Calculated properties

Ga₂Li₃ [R3̄m, No. 166], neutral antisite gallium on the lithium sublattice (next to 8 Ga and 6 Li), 35-atom cell, Ga-rich growth conditions | SCAN (remark: doubtful: it includes the strain energy of another functional's geometry) | defect formation energy 0.19 eV
Ni₃Zr₃Sb₄ [I4̄3d, No. 220], neutral antimony self-interstitial, 40-site supercell, all Δμ = 0 relative to the elemental phases | DFT-PBEsol | defect formation energy 4.48 eV
TiSi₃O₈ [Cmmm, No. 65], neutral oxygen-site vacancy (site 1 of 3), 24-site supercell, all Δμ = 0 relative to the elemental phases | DFT-r2SCAN (remark: doubtful: it includes the strain energy of another functional's geometry) | defect formation energy 6.20 eV
polar orthorhombic zirconium oxide, neutral oxygen-site vacancy (4-fold site), 24-atom cell, O-rich growth conditions | DFT-PBEsol | defect formation energy 5.96 eV